{"compound": "Nb3Cu2", "space_group": "I4/mmm", "method": "DFT-HSE06", "formation energy [eV per atom]": 0.04}
{"compound": "Mo2Nb2CN3", "space_group": "Pmm2", "method": "vdW-DF-cx", "formation energy [eV per atom]": -1.10}
{"compound": "Mo3S5Te", "space_group": "Cm", "method": "optB86b-vdW", "remark": "doubtful: it includes the strain energy of another functional's geometry", "formation energy [eV per atom]": -0.91}
{"compound": "BeCd4SeTe4", "space_group": "R3m", "method": "vdW-DF3-opt1", "remark": "doubtful: it includes the strain energy of another functional's geometry", "formation energy [eV per atom]": -0.38}
{"compound": "PdPtSb", "space_group": "F-43m", "method": "mBEEF", "formation energy [eV per atom]": -0.41}
{"compound": "Lu3S2", "space_group": "R-3m", "method": "DFT-HSE06", "formation energy [eV per atom]": -1.65}
{"compound": "Cd3S2Te", "space_group": "Cmc21", "method": "PET-OMAD-S (machine-learned potential)", "formation energy [eV per atom]": -0.53}
{"compound": "HfCoGa5", "space_group": "P4/mmm", "method": "WC", "formation energy [eV per atom]": -0.40}
{"compound": "CuCd2GaO4", "space_group": "I-42m", "method": "r²SCAN+rVV10", "formation energy [eV per atom]": -1.29}
{"compound": "TiIr", "space_group": "Cmmm", "method": "SOGGA", "formation energy [eV per atom]": -0.86}
{"compound": "Hf3ZrS2", "space_group": "P-3m1", "method": "optB88-vdW", "remark": "doubtful: it includes the strain energy of another functional's geometry", "formation energy [eV per atom]": -1.14}
{"compound": "CaSe3", "space_group": "Pc", "method": "DFT-r2SCAN", "formation energy [eV per atom]": -1.05}
{"compound": "TaPtS3Se", "space_group": "P3m1", "method": "revTPSS", "remark": "doubtful: it includes the strain energy of another functional's geometry", "formation energy [eV per atom]": -0.33}
{"compound": "Tl2MgGeS4", "space_group": "I-42m", "method": "DFT-PBEsol", "formation energy [eV per atom]": -0.65}
{"compound": "In3AlN2P2", "space_group": "Amm2", "method": "DFT-PBEsol", "formation energy [eV per atom]": -0.12}
{"compound": "Ca6Al2N", "space_group": "C2/m", "method": "DFT-r2SCAN", "formation energy [eV per atom]": -0.41}